Computed values

The reaction Si-Si + NH3 → Si-NH2 + H-Si of one molecule with one Si-Si bond in Si-rich hydrogenated amorphous silicon nitride (a-SiN:H, 13 at.% H, Si52N56H16 supercell) (FS, typical 2.34 Å Si–Si bond with attacked Si (3 N, 1 Si) and leaving Si (2 N, 2 Si, angles to the bond 98°, 118°, 121°)) was studied in r²SCAN+rVV10 (remark: the glass is a bond-switching model; other bonds change too), where its distance from the attacked Si to the leaving Si equals 2.97 Å, its distance from the attacked Si to the molecule's N equals 1.75 Å, its distance from the molecule's N to the transferred H equals 2.40 Å and its distance from the leaving Si to the transferred H equals 1.45 Å.
Within r²SCAN+rVV10, the reaction Si-Si + CH3OH → Si-OCH3 + H-Si of one molecule with one Si-Si bond in hydrogenated amorphous silicon, with 10% H (modelled as H12Si108) (at one 2.43 Å bond picked for a low product, with the attacked Si bonded to 4 Si, and the leaving Si to 4 Si at angles of 62°, 91° and 119° to the bond, with the molecule beside it, before it reacts) (remark: a learned potential made the glass) is found to have a distance from the attacked Si to the leaving Si of 2.35 Å, a distance from the attacked Si to the molecule's O of 4.23 Å, a distance from the molecule's O to the transferred H of 0.99 Å and a distance from the leaving Si to the transferred H of 4.83 Å.
The reaction Si-Si + H2S → Si-SH + H-Si of one molecule with one Si-Si bond in hydrogenated amorphous silicon-carbon alloy (a-SiC:H) with 42 at.% H (model composition Si40C44H60) (at one 2.4 Å bond picked for a low transition state, with the attacked Si bonded to 3 C and 1 Si, and the leaving Si to 3 C and 1 Si at angles of 96°, 101° and 118° to the bond, in the product) was studied in r²SCAN+rVV10 (remark: the glass is a bond-switching model; other bonds change too), where its distance from the attacked Si to the leaving Si equals 3.13 Å, its distance from the attacked Si to the molecule's S equals 2.31 Å, its distance from the molecule's S to the transferred H equals 2.51 Å and its distance from the leaving Si to the transferred H equals 1.51 Å.
The reaction Si-Si + H2 → Si-H + H-Si of one molecule with one Si-Si bond in amorphous SiOₓ with x = 1.5 (modelled as Si44O66) (at one 2.36 Å bond picked for a low transition state, with the attacked Si bonded to 2 O and 2 Si, and the leaving Si to 2 O and 2 Si at angles of 97°, 115° and 117° to the bond, in the product) was studied in r²SCAN+rVV10 (remark: the glass is a bond-switching model), where its distance from the attacked Si to the leaving Si equals 3.09 Å, its distance from the attacked Si to the molecule's attacking H equals 1.51 Å, its distance from the molecule's attacking H to the transferred H equals 2.07 Å and its distance from the leaving Si to the transferred H equals 1.49 Å.